rev-vdW-DF2 gives a neutral Hf interstitial in Hf3ZrSe3Te5 (P3m1) (48-atom cell, from the pure elements) (remark: doubtful: it includes the strain energy of another functional's geometry) a defect formation energy of 0.34 eV.

r2SCAN meta-GGA predicts that the Mg_{P} defect (site 2 of 5) in monoclinic BeP₂ (C2/c) (1 in 32) has a net spin moment of the cell of 0.999 μB and a largest spin moment on one atom of 0.082 μB.